hexagonal Sr2Zn2Sb2O(10-11) surface (space group P63/mmc), a half-occupied layer of SrZn2 termination above O, from the bulk band edges
functional: HSE06
electron affinity χ: 2.1 eV

In3GaP4 (space group P-43m), In on Ga's site, in the growth that favours it most
functional: r2SCAN with HSE06 band edges
remark: Its formation energy is below zero at every Fermi level, so either the crystal takes up this defect in bulk, or a competing phase that would limit it isn't listed
ΔEf(q = 0) with the Fermi energy at the VBM: -0.14 eV

Cd4TeSe2S (space group I-42m), F on S's site, in the growth that favours it most
functional: r2SCAN+rVV10 with HSE06 band edges
remark: further charges may be stable
defect formation enthalpy with the Fermi energy at midgap: 0.63 eV

tetragonal EuCo2As2(001) surface (space group I4/mmm), a half-occupied layer of Eu termination above As
functional: r²SCAN
E_surf: 0.9 J m⁻²

triclinic K3AlP2 (space group P-1), substitutional Ni on the Al site (Ni_Al), on the 2i (0.35, 0.22, 0.57) site
functional: r2SCAN+rVV10 with HSE06 band edges
remark: further charges may be stable
number of unpaired spins in charge state -1: 2

hexagonal Y3Mg3Ir2Pt(0001) surface (space group P-62m), Mg3Ir2 termination above Y3Pt
functional: r²SCAN
work function: 3.6 eV

dehydroxylated pyrophyllite (Al2Si4O11) (space group P-1), substitutional P on the Si site (P_Si), on the 2i (0.23, 0.51, 0.7) site
functional: HSE06
transition level ε(+/-) measured from the VBM: 4.59 eV
transition level ε(+/-) measured down from the CBM: 1.53 eV

tetragonal GaAlSb2 (space group I-42d), substitutional Pm on the Ga site (Pm_Ga), in the growth regime where the defect forms most readily
functional: r2SCAN+rVV10 with HSE06 band edges
ΔEf(q = +2) with the Fermi energy at the VBM: 3.12 eV
ΔEf(q = 0) with the Fermi energy at the VBM: 2.44 eV
ΔEf(q = -1) with the Fermi energy at the VBM: 3.90 eV
ΔEf(q = -3) with the Fermi energy at the VBM: 7.61 eV

triclinic NdMoO4Br (space group P-1), interstitial H (H_i)
functional: HSE06
remark: 4f levels left out
transition level ε(+/0) measured from the VBM: 1.78 eV
transition level ε(+/0) measured down from the CBM: 1.28 eV

monoclinic GaRuO4 (space group P21/c), neutral O vacancy (V_O), lattice site 4e, (x, y, z) = (0.16, 0.19, 0.35), at the O-rich chemical potential
functional: r²SCAN
unrelaxed E_form: 3.51 eV

monoclinic ZrMo2O8 (space group C2/m), substitutional C on the O site (C_O), on the 8j site with fractional coordinates 0.11, 0.24, 0.82
functional: r2SCAN+rVV10 with HSE06 band edges
number of unpaired spins in charge state +4: 0.00
number of unpaired spins in charge state +2: 0.00
number of unpaired spins in charge state +1: 1
number of unpaired spins in charge state 0: 0.00

KGdW2O8 (space group C2/c), (11-1) surface, ending in O over K
functional: r²SCAN
Gd magnetic moment (topmost sites, within atomic spheres): 6.84 Bohr magnetons

hexagonal WRh3 (space group P63/mmc), neutral W vacancy (V_W), at the W-rich extreme
functional: r²SCAN
unrelaxed E_form: 2.57 eV
net moment change: 0.0 Bohr magnetons

orthorhombic NaGaCl4 (space group P212121), Cl vacancy migration, ion charge: -1, path: the easiest
functional: r2SCAN+rVV10 on a learned potential's paths
migration barrier: 0.55 eV

Si2Se (space group Cmcm), (010) surface, ending in Se over Si
functional: r2SCAN+rVV10
work function: 4.8 eV

chalcopyrite ZnSnN2, Zn vacancy (V_Zn)
functional: HSE06
remark: further charges may be stable
transition level ε(2+/2-) measured from the VBM: 1.06 eV
transition level ε(2+/2-) measured down from the CBM: 0.11 eV